Within WC, In3Ga2AsSb4 (R3m) (biaxial ε∥ = +1%, (0001) plane) is found to have an electronic DOS in a window of about ±0.2 eV centered on the Fermi energy of 0.051 states/eV per atom, a strain energy of 1.830 meV/atom and an avg. in-plane stress (+ = tension) of 0.922 GPa.
Within HSE06, NaBrF2 (R-3m) is found to have an atomic volume of 18.5 A^3/atom.